HSE06+D3(BJ) predicts that C16H22N2O4S (P1, #1) (at 2 GPa) has a calculated energy band gap of 2.10 eV.

DFT-HSE06 predicts that CoGa2S4 (cobalt thiogallate) (I-4, #82) (spins up-up-down) has a calculated energy band gap of 2.93 eV.

MS0 gives LiO3 (Imm2) (+3.6% shear strain between [010] and [100]) a calculated energy band gap of 0.00 eV.

v2-sregTM gives Cs3RbGa4H4 (Pm, #6) a calculated energy band gap of 0.00 eV.

M06-SX gives As4Te3 (R-3m, #166) (+1.6% biaxial strain in the (0001) plane) a calculated energy band gap of 0.00 eV.

DFT (LDA) predicts that WV3C2N2 (P-6m2, #187) has a calculated energy band gap of 0.00 eV.

r2SCANh predicts that SnGe4S3Te2 (I4mm, #107) has a calculated energy band gap of 0.46 eV.

DD-RSH-CAM gives C10H16N2S2 (P-1, #2) (at 1 GPa) a calculated energy band gap of 4.79 eV.

HSE06+D3(BJ) predicts that CuZrF6 (I4/m) has a calculated energy band gap of 4.33 eV.

M06-SX gives TiCuAl2 (P4/mmm) (on the lattice of TiPtAl2) a calculated energy band gap of 0.00 eV.

GW (G0W0@PBE) gives wurtzite beryllium oxide a calculated energy band gap of 10.35 eV. Experiment gives it a band gap of 10.59 eV (ground-state structure, not zinc-blende; at Γ).

mBEEF predicts that Ba2PtNiO6 (Fm-3m, #225) has a calculated energy band gap of 0.00 eV.

DFT-HSE06 predicts that Cu3Rh2PtNi2 (Cm, #8) has a calculated energy band gap of 0.00 eV.

rev-vdW-DF2 predicts that MoZrTiSe6 (Cm, #8) has a calculated energy band gap of 0.00 eV.

vdW-DF-cx predicts that BaLa2Ir (R-3m, #166) (-0.5% biaxial strain in the (0001) plane) has a calculated energy band gap of 0.00 eV.

DFT-HSE06 predicts that ordered Hf0.75Zr0.25O2 (Amm2, #38) (+3% biaxial strain in the (001) plane) has a calculated energy band gap of 5.48 eV.